Simulation summary

LiBeP (P4/nmm, no. 129), neutral interstitial Be (Be_i), 48-atom cell, from the pure elements | r2SCAN (remark: doubtful: it includes the strain energy of another functional's geometry) | E_form 4.2 eV
VSiC2 (P6_3mc, no. 186), neutral C vacancy (Vac_C) (next to 3 Si and 1 V), 32-atom cell, from the pure elements | MACE-MPA-0 (machine-learned potential) | E_form 1.4 eV
In2GaAl3N6 (P3m1, no. 156), neutral N vacancy (V_N) (site 6 of 6), 36-atom cell, from the pure elements | SevenNet-0 (machine-learned potential) | E_form 1.0 eV
hexagonal-diamond Ge, neutral Ge vacancy (V_Ge), under +1.2% of biaxial strain in the (0001) plane, 36-atom cell, from the pure elements | AM05 (remark: doubtful: it includes the strain energy of another functional's geometry) | E_form 2.2 eV [experiment: Ge (Fd-3m): vacancy formation energy 2 eV (quenching)]
ordered Ta0.5Nb0.5P2 (Cm, no. 8), neutral Nb on the Ta site (Nb_Ta), 36-atom cell, from the pure elements | PET-OMAD-S (machine-learned potential) | E_form 0.0 eV
YN (P6_3/mmc, no. 194), neutral N vacancy (V_N), 48-atom cell, N-rich | r2SCAN+D3(BJ)-ATM | E_form 4.3 eV
ScVB4 (Pmmm, no. 47), neutral B vacancy (Vac_B) (site 1 of 2), 24-atom cell, from the pure elements | PBE | E_form 3.3 eV
Pb2SnTiO6 (P4mm, no. 99), neutral Li interstitial defect (Li_i), 30-atom cell, from the pure elements | revPBE (remark: doubtful: it includes the strain energy of another functional's geometry) | E_form 0.5 eV
ScSi2NbTe8 (Cm, no. 8), neutral Si vacancy (V_Si) (next to 1 Sc and 3 Te), 36-atom cell, from the pure elements | RPBE (remark: doubtful: it includes the strain energy of another functional's geometry) | E_form 0.2 eV
Na2LiF3 (P-3m1, no. 164), neutral Li vacancy (V_Li), 24-atom cell, from the pure elements | PBE | E_form 6.5 eV
Cd3Al2SnO8 (Cm), neutral Cd vacancy (site 2 of 3), 28-atom cell, from the pure elements | PBEsol+D3(BJ) (remark: doubtful: it includes the strain energy of another functional's geometry) | E_form 5.5 eV
Na4Pd3AuPb4 (C222), neutral Pd-on-Na antisite, 24-atom cell, from the pure elements | PBEsol | E_form 0.7 eV